- LaIn$_{2}$Sb$_{2}$ in Cmcm, orthorhombic: r2SCAN+rVV10 absorptive part ε$_{2}$ of the interband dielectric function averaged from 800 to 2500 nm 36